First-principles data

Crystal	Symmetry	Method	Magnetic moment [μ_B/atom]
PdPt3	I4/mmm, no. 139	DFT-r2SCAN	0.37
Al4Ge2NiY	R-3m, no. 166	DFT-r2SCAN	0.00